## monoclinic TeSe5 in C2
rev-vdW-DF2 results
formation energy: 0.0 eV per atom

## Fe4Ge in I4/m
DFT (r2SCAN) results
highest magnetic moment on any atom: 2.70 μ_B
magnetization: 1.97 T
magnitude of the spin polarisation of the Fermi-level density of states: 34 %
energy change from FM to the most stable non-FM ordering: 73 meV per magnetic atom

## monoclinic BaTe4O9 in C2/c
DFT (r2SCAN) results
net magnetic moment μ: 0.0 μB per atom

## tetragonal Al2GeSe in I-42d
r2SCAN+rVV10 results
atomic volume: 23 Å^3/atom